With DFT-r2SCAN, we obtain for P replacing Si at the Σ5 (310) symmetric tilt boundary about [001] in fluorite-structured NiSi$_{2}$ (most stable site, solute coverage of 1 atom per 0.92 nm²) a d$_{min}$(P-Ni) at the P solute of 2.19 Å, a d$_{min}$(P-Si) at the P solute of 2.33 Å, a QTAIM charge of the P solute of -1.23 e and a Voronoi volume of the P solute of 15.8 Å³.

Calculations on substitutional P on the Al site at the NiAl(110)/Ru(0001) coincidence interface (lowest-energy site, 1 solute per 0.93 nm², 8:15 coincidence of surface cells, 30° rotation, Ru strained -0.2% and -2.2%) with DFT-r2SCAN (remark: an idealized interface, with no sites tried inside the Ru) yield a d$_{min}$(P-Ni) at the P solute of 2.28 Å, a d$_{min}$(P-Ru) at the P solute of 2.32 Å, a d$_{min}$(P-Al) at the P solute of 2.73 Å, a QTAIM charge of the P solute of -0.46 e and a Voronoi volume of the P solute of 11.3 Å³.